{"formula": "BaB2O3F2", "sg": "P31m", "xc": "r2SCAN meta-GGA", "E_f [eV/atom]": -3.19}